compound; space group; case; theory; result
BaMgTe2O7; Ama2, orthorhombic; temperature: 600 K; r²SCAN; "median speed (heat carriers along the worst direction) 2.2 km/s; median lifetime (heat carriers along the worst direction) 14 ps"
AuSiAs; C2; at 600 K; r²SCAN; "median speed (heat carriers along the best direction) 1.7 km/s; median lifetime (heat carriers along the best direction) 32 ps"
WTe2 (tungsten ditelluride); R3m, rhombohedral; temperature: 300 K; r2SCAN+rVV10; "median speed (heat carriers along the best direction) 1.8 km/s; median lifetime (heat carriers along the best direction) 45 ps"
CsYHgSe3; Cmcm; at 300 K; r2SCAN+rVV10; "median speed (heat carriers along the best direction) 1.5 km/s; median lifetime (heat carriers along the best direction) 6.1 ps"
BaFeRhO6; P312; at 600 K; r2SCAN+U; "median speed (heat carriers along the worst direction) 1.9 km/s; median lifetime (heat carriers along the worst direction) 5.9 ps"
I-phase copper(I) tetrathiomolybdate; -; temperature: 300 K; r2SCAN+rVV10; "median speed (heat carriers along the worst direction) 1.4 km/s; median lifetime (heat carriers along the worst direction) 43 ps"
Na2Mo2O7 (sodium dimolybdate); Cmce, orthorhombic; temperature: 300 K; r²SCAN; "median speed (heat carriers along the best direction) 2.5 km/s; median lifetime (heat carriers along the best direction) 2.3 ps"
Rb2CoS2; Ibam, orthorhombic; temperature: 300 K; r2SCAN+rVV10; "median speed (heat carriers along the best direction) 1.4 km/s; median lifetime (heat carriers along the best direction) 6.6 ps"
ZrP2Se6; R3, rhombohedral; temperature: 300 K; r2SCAN+rVV10; "median speed (heat carriers along the best direction) 1.4 km/s; median lifetime (heat carriers along the best direction) 16 ps"
KNaSi2O5; P21/c, monoclinic; temperature: 600 K; r²SCAN; "median speed (heat carriers along the worst direction) 2.0 km/s; median lifetime (heat carriers along the worst direction) 2.3 ps"
ordered Hg0.5Cd0.5O; C2/m, monoclinic; temperature: 300 K; r²SCAN; "median speed (heat carriers along the worst direction) 1.3 km/s; median lifetime (heat carriers along the worst direction) 25 ps"
ZrS; P4/nmm; at 300 K; r²SCAN; "median speed (heat carriers along the best direction) 2.5 km/s; median lifetime (heat carriers along the best direction) 3.5 ps"
Sr3AlP3; Pnma, orthorhombic; temperature: 600 K; r2SCAN+rVV10; "median speed (heat carriers along the worst direction) 2.1 km/s; median lifetime (heat carriers along the worst direction) 8.3 ps"
YbClF; P4/nmm, tetragonal; temperature: 300 K; r²SCAN; "median speed (heat carriers along the best direction) 1.6 km/s; median lifetime (heat carriers along the best direction) 5.4 ps"
ordered Sn0.5Ge0.5Te; R3m, rhombohedral; temperature: 300 K; r2SCAN+rVV10; "median speed (heat carriers along the worst direction) 0.66 km/s; median lifetime (heat carriers along the worst direction) 14 ps"
IrSbSe4; C2/m, monoclinic; temperature: 600 K; r2SCAN+rVV10; "median speed (heat carriers along the worst direction) 0.78 km/s; median lifetime (heat carriers along the worst direction) 37 ps"